HISS gives the (101) surface of MgPd5Ag4 (P4/mmm) (9.3 Å film) a work function of 4.40 eV. DFT (r2SCAN) gives a (110) slab of NbMnCoGa (around 10 Å in thickness) (remark: doubtful) a work function of 4.49 eV. DFT (PBEsol) gives orthorhombic LaYIrGa(010) surface (Amm2) (slab thickness = 4.2 Å) a work function of 2.45 eV. r2SCAN+rVV10 predicts that tetragonal FeZn(110) surface (P4/mmm) (slab thickness = 8.9 Å) has a work function of 4.46 eV. DFT (r2SCAN) gives a (101) slab of CaY4Pt5 (t_film ≈ 10 Å, surface ∥ parent {510}_cubic, outermost Pt → Au) a work function of 3.60 eV. HISS gives a two-dimensional crystal of 1T-niobium ditelluride (4 ML) a work function of 4.82 eV. DFT (PBEsol) predicts that a (110) slab of Ca5Zn4Ge (approximately 10 Å thick, indexed in the ordered unit cell, with Li on the outermost Ca sites) has a work function of 3.27 eV. DFT (r2SCAN) predicts that tetragonal Ni4Au3(101) surface (I4/mmm) (slab thickness = 8.2 Å) has a work function of 4.85 eV. r2SCAN+SOC gives tetragonal TaRh2Al(110) surface (P4/mmm) (slab thickness = 8.1 Å) a work function of 4.64 eV. DFT (PBEsol) gives the (110) surface of MnCoGa (I4mm) (6.3 Å film) a work function of 4.95 eV. DFT (r2SCAN) gives a (100) slab of ZrMnPt2 (t ≈ 8 Å, outermost Mn atoms replaced with Ti) (remark: doubtful) a work function of 4.21 eV. r2SCAN+SOC gives the (100) surface of HfCuSi2 (P4/nmm) (9.1 Å film) a work function of 4.54 eV. DFT (r2SCAN) predicts that trigonal RuIrPd(11-20) surface (P3m1) (slab thickness = 4.1 Å) has a work function of 4.61 eV. hybrid DFT (HSE06) predicts that tetragonal MnAu3(100) surface (I4/mmm) (slab thickness = 8.0 Å) has a work function of 4.62 eV. r2SCAN+D3(BJ) gives monoclinic ScPdIn2(110) surface (C2/m) (slab thickness = 6.7 Å) a work function of 4.05 eV. optPBE-vdW gives the (0001) surface of Co (P6/mmm) (8.8 Å film) a work function of 5.02 eV. In the lab, Co (P63/mmc) shows a work function of 5.2 eV (single crystal, (0001) face, angle-resolved photoemission). DFT (PBEsol) gives rhombohedral Y3Se2(10-11) surface (R-3c) (slab thickness = 8.5 Å) a work function of 3.13 eV. DFT (PBEsol) gives a (110) slab of YScIrZn (t ≈ 10 Å, outermost Sc atoms replaced with Zr) a work function of 3.44 eV. hybrid DFT (HSE06) predicts that monoclinic Ca2Ir2InSn3(010) surface (Cm) (slab thickness = 4.3 Å) has a work function of 3.58 eV. DFT (r2SCAN) predicts that monoclinic Au6Ag5Ge(010) surface (C2/m) (slab thickness = 13.0 Å) has a work function of 4.55 eV. DFT (r2SCAN) gives a two-dimensional crystal of monoclinic V2Sn3Se10 (C2/m) (1L) a work function of 5.77 eV. DFT (LDA) gives tetragonal Ru4NiAl5(101) surface (P4/mmm) (slab thickness = 11.7 Å) a work function of 3.90 eV. WC predicts that orthorhombic MnZn2N3(100) surface (Cmc21) (slab thickness = 14.1 Å) (remark: not the ground state) has a work function of 3.97 eV. DFT (LDA) gives a (100) slab of FeIr2Pt (t ≈ 8 Å, outermost Fe atoms replaced with Ru) a work function of 5.60 eV.